With r2SCAN shifted to the HSE06 gap, we obtain for Tm2CdS4 thiospinel a direct contribution to the absorption coefficient at 589 nm of 0.00 per μm and an ideal solar cell efficiency η (thickness L = 0.5 μm, direct absorption) of 12.0 %. Calculations on MgNiPdGa [F-43m, cubic] with r2SCAN yield a N_3d(EF) of Ni in states/(eV·Ni atom) of 0.75, a N_4d(EF) of Pd in states/(eV·Pd atom) of 0.28, a N_4s(EF) of Ga in states/(eV·Ga atom) of 0.071 and a N_4p(EF) of Ga in states/(eV·Ga atom) of 0.52. With r2SCAN, we obtain for Sc3FeRu4 [P4/mmm] a 3d orbital population per Sc atom (occupied states) of 1.8, a normalized first moment of the occupied Sc 3d projected density of states about EF of -1.92 eV, a 3d orbital population per Fe atom (occupied states) of 6.4, a normalized first moment of the occupied Fe 3d projected density of states about EF of -3.50 eV, a 4d orbital population per Ru atom (occupied states) of 7.5 and a normalized first moment of the occupied Ru 4d projected density of states about EF of -1.92 eV. Calculations on AuSc3O6 [P-1, triclinic] with r2SCAN shifted to the HSE06 gap yield a long-wavelength refractive index of 2.21, an optical dielectric constant of 4.89, a real refractive index (589 nm) of 2.28, a Δn(λ → ∞) of 0.303, a double refraction for 589 nm light of 0.356 and a Vd of 23. Calculations on Fe3S [I-4, tetragonal] with r2SCAN yield a C16 of 8.1 GPa. With r2SCAN+rVV10, we obtain for Na2CeCl6 [R-3, rhombohedral] a shortest Ce–Cl distance of 2.63 angstrom and a shortest Na–Cl distance of 2.79 angstrom. Calculations on Zr2PdGa [Amm2, orthorhombic] with r2SCAN yield a Pd-site Vzz of 11.3 ×10²¹ V/m², an asymmetry parameter of the electric field gradient at Pd of 0.08, a modulus of the palladium nuclear quadrupole coupling e²Qq/h of 180 MHz, a frequency of the uppermost Pd NQR line of 53.9 MHz, a Ga-site Vzz of 6.64 ×10²¹ V/m² and an asymmetry parameter of the electric field gradient at Ga of 0.10. With r2SCAN, we obtain for DyB2C2 [P4/mbm, tetragonal] a 5d orbital population per Dy atom (occupied states) of 1.8, a normalized first moment of the occupied Dy 5d projected density of states about EF of -4.77 eV, a 2p orbital population per B atom (occupied states) of 2.3, a 2p orbital population per C atom (occupied states) of 3.4 and a normalized first moment of the occupied C 2p projected density of states about EF of -5.59 eV.